DFT results

Crystal & Symmetry & Method & Remark & Highest zone-center phonon [cm⁻¹] \\
\hline
RhCuAl & No. 156 & PET-OMat-S (machine-learned potential) & without LO-TO splitting & 355 \\